PBEsol on HSE06 geometries gives the Mg–F complex (Mg(Si)–F(C)) in 4H-silicon carbide (4H polytype, charge 0, spin 1/2, on the hexagonal site of C and the quasi-cubic site of Si, about C1 symmetry, nucleus: F with 2 Si at 1.80 to 2.03 Å and 1 Mg at 2.06 Å, part of the defect, 2.62 Å from the atom with the most spin) (remark: this charge is never the stable one; in a test radical the isotropic part was over 25% off the all-electron value) a Fermi contact hyperfine constant for ¹⁹F of 1327 MHz and an axial component b of the fluorine-19 hyperfine interaction (A∥ = a_iso + 2b) of 53.6 MHz.